Crystal & Symmetry & System & Method & Remark & Minimum incident Xe ion energy to transfer the threshold displacement energy (any surviving defect) [eV] & Minimum incident electron energy to transfer the threshold displacement energy (any surviving defect) [keV] \\
\hline
aluminum arsenide & F-43m, No. 216 & recoil event initiated on the arsenic sublattice, [0.32 -0.48 1] recoil in a 144-atom cell at 0 K, 4-fold Al coordination, launched 26° from the vector to a bonded neighbour, initial line of flight passing 1.1 Å from the Al atom 2.2 Å ahead & r2SCAN molecular dynamics & not checked against measurements; from the kinematics of one head-on collision with a free atom & 19.5 & 432 \\